AuCuTe$_2$ (space group C2/m, No. 12) | r2SCAN+rVV10 | magnitude of e²qQ/h at the Au site 452 MHz | max. NQR freq. (Au) 226 MHz
CaIrPt (space group Imma, No. 74) | DFT (r2SCAN) | magnitude of e²qQ/h at the Ir site 351 MHz | max. NQR freq. (Ir) 176 MHz | V$_{zz}$ at the Pt nucleus -26.2 ×10²¹ V/m² | asymmetry parameter of the electric field gradient at Pt 0.13
AuLa$_6$Pd (space group I4/mmm, No. 139) | DFT (r2SCAN) | magnitude of e²qQ/h at the Au site 61.6 MHz | max. NQR freq. (Au) 30.8 MHz
Ag$_2$AuBiCl$_6$ (space group P1, No. 1) | r2SCAN+rVV10 | magnitude of e²qQ/h at the Au site 436 MHz | max. NQR freq. (Au) 223 MHz
Mg3IrIn3 (space group P63/mmc) | DFT (r2SCAN) | magnitude of e²qQ/h at the Ir site 140 MHz | max. NQR freq. (Ir) 70.0 MHz
AuCl$_2$Cs (space group P6$_3$/mmc, No. 194) | r2SCAN+rVV10 | magnitude of e²qQ/h at the Au site 543 MHz | max. NQR freq. (Au) 272 MHz
HfHgI$_6$Rb$_2$ (space group R-3, No. 148) | r2SCAN+rVV10 | magnitude of e²qQ/h at the Hg site 74.8 MHz | max. NQR freq. (Hg) 37.4 MHz
CsHgI (space group P-3m1, No. 164) | r2SCAN+rVV10 | magnitude of e²qQ/h at the Hg site 18.9 MHz | max. NQR freq. (Hg) 9.45 MHz
Ca8MgZn2 (space group C2/m) | DFT (r2SCAN) | magnitude of e²qQ/h at the Zn site 9.65 MHz | max. NQR freq. (Zn) 2.89 MHz
CsHgSiTe$_3$ (space group C2/m, No. 12) | r2SCAN+rVV10 | magnitude of e²qQ/h at the Hg site 427 MHz | max. NQR freq. (Hg) 215 MHz
Ir$_4$Sn$_{13}$Sr$_3$ (space group Pm-3n, No. 223) | DFT (r2SCAN) | magnitude of e²qQ/h at the Ir site 118 MHz | max. NQR freq. (Ir) 59.1 MHz
Cu$_2$HgS$_2$SnTe$_2$ (space group Fmm2, No. 42) | r2SCAN+rVV10 | magnitude of e²qQ/h at the Hg site 49.7 MHz | max. NQR freq. (Hg) 24.9 MHz
Au$_2$Ba$_6$Ni (space group Pnnm, No. 58) | DFT (r2SCAN) | magnitude of e²qQ/h at the Au site 50.5 MHz | max. NQR freq. (Au) 28.9 MHz
IrO$_4$Sr$_2$ (space group I4$_1$/acd, No. 142) | DFT (r2SCAN) | magnitude of e²qQ/h at the Ir site 123 MHz | max. NQR freq. (Ir) 61.3 MHz
IrLa$_2$Rh$_3$Sb$_4$ (space group P-4m2, No. 115) | DFT (r2SCAN) | magnitude of e²qQ/h at the Ir site 311 MHz | max. NQR freq. (Ir) 155 MHz
Al$_9$BaIr$_2$ (space group P6/mmm, No. 191) | DFT (r2SCAN) | magnitude of e²qQ/h at the Ir site 198 MHz | max. NQR freq. (Ir) 99.2 MHz
LaIrSiN (space group P4/nmm) | DFT (r2SCAN) | magnitude of e²qQ/h at the Ir site 238 MHz | max. NQR freq. (Ir) 119 MHz
Ba$_2$F$_6$Hg (space group Immm, No. 71) | DFT (r2SCAN) | magnitude of e²qQ/h at the Hg site 42.7 MHz | max. NQR freq. (Hg) 21.8 MHz
IrSiZr (space group Pnma, No. 62) | DFT (r2SCAN) | magnitude of e²qQ/h at the Ir site 199 MHz | max. NQR freq. (Ir) 107 MHz | asymmetry parameter of the electric field gradient at Si 0.31
Zr6NbAu (space group I4/mmm) | DFT (r2SCAN) | magnitude of e²qQ/h at the Au site 24.6 MHz | max. NQR freq. (Au) 12.3 MHz
AuBa$_2$Bi$_3$Pd$_4$ (space group P-4m2, No. 115) | r2SCAN+rVV10 | magnitude of e²qQ/h at the Au site 193 MHz | max. NQR freq. (Au) 96.3 MHz
Au$_2$BaO$_2$ (space group I4$_1$/amd, No. 141) | DFT (r2SCAN) | magnitude of e²qQ/h at the Au site 517 MHz | max. NQR freq. (Au) 287 MHz
Cu$_2$IrO$_9$Sr$_3$ (space group P-3m1, No. 164) | DFT (r2SCAN) | magnitude of e²qQ/h at the Ir site 7.49 MHz | max. NQR freq. (Ir) 3.74 MHz
B$_2$CoIrN$_2$Y$_2$ (space group P-4m2, No. 115) | DFT (r2SCAN) | magnitude of e²qQ/h at the B site 0.815 MHz | max. NQR freq. (B) 0.428 MHz | asymmetry parameter of the electric field gradient at N 0.36
AuNiTi$_4$ (space group P4/mmm, No. 123) | DFT (r2SCAN) | magnitude of e²qQ/h at the Au site 230 MHz | max. NQR freq. (Au) 115 MHz
Ca$_6$LaZn$_2$ (space group C2/m, No. 12) | DFT (r2SCAN) | magnitude of e²qQ/h at the Zn site 4.80 MHz | max. NQR freq. (Zn) 1.39 MHz
Au$_2$MgPd$_6$ (space group C2/m, No. 12) | DFT (r2SCAN) | magnitude of e²qQ/h at the Au site 80.3 MHz | max. NQR freq. (Au) 40.1 MHz
Al$_3$Ir$_2$PdSc$_3$ (space group P-62m, No. 189) | DFT (r2SCAN) | magnitude of e²qQ/h at the Ir site 521 MHz | max. NQR freq. (Ir) 261 MHz
AuLaTe$_2$ (space group Pbcm, No. 57) | r2SCAN+rVV10 | magnitude of e²qQ/h at the Au site 497 MHz | max. NQR freq. (Au) 254 MHz
GeHfOs (space group P-62m, No. 189) | DFT (r2SCAN) | magnitude of e²qQ/h at the Os site 273 MHz | max. NQR freq. (Os) 137 MHz
Ba4CoOs2O12 (space group R-3m) | r2SCAN+U | magnitude of e²qQ/h at the Os site 149 MHz | max. NQR freq. (Os) 74.6 MHz
Au$_2$BaGa$_5$ (space group Immm, No. 71) | DFT (r2SCAN) | magnitude of e²qQ/h at the Au site 104 MHz | max. NQR freq. (Au) 52.3 MHz